{"formula": "Nb2VMo", "sg": "P4/mmm", "xc": "HSE12s", "remark": "without LO-TO splitting", "highest zone-center phonon frequency [cm-1]": 274}
{"formula": "C2F6Hg2O6S2", "sg": "P-1", "case": "at 6 GPa", "xc": "r2SCAN+D3(BJ)", "remark": "without LO-TO splitting", "highest zone-center phonon frequency [cm-1]": 1269}
{"formula": "Hg3ZnS2Te2", "sg": "P3m1", "xc": "SevenNet-0 (machine-learned potential)", "remark": "without LO-TO splitting", "highest zone-center phonon frequency [cm-1]": 251}
{"formula": "ScNi2InN", "sg": "P4/mmm", "xc": "PBEsol", "remark": "without LO-TO splitting", "highest zone-center phonon frequency [cm-1]": 594}
{"formula": "CsKOsO4", "sg": "I-4", "xc": "BLYP", "remark": "without LO-TO splitting", "highest zone-center phonon frequency [cm-1]": 836}
{"formula": "CoCu5", "sg": "C2/m", "xc": "EAM (force field)", "remark": "without LO-TO splitting", "highest zone-center phonon frequency [cm-1]": 287}
{"formula": "Mn2AlGa", "sg": "P4/mmm", "xc": "PET-OMat-S (machine-learned potential)", "remark": "without LO-TO splitting", "highest zone-center phonon frequency [cm-1]": 342}
{"formula": "La3Ni2N3P2", "sg": "I4/mmm", "xc": "MACE-MPA-0 (machine-learned potential)", "remark": "without LO-TO splitting", "highest zone-center phonon frequency [cm-1]": 675}